{"formula": "monoclinic Sn₂SiGe₃", "sg": "Cm", "xc": "PBEsol+D3(BJ)", "remark": "doubtful: it includes the strain energy of another functional's geometry", "formation energy per atom [eV/atom]": 0.1}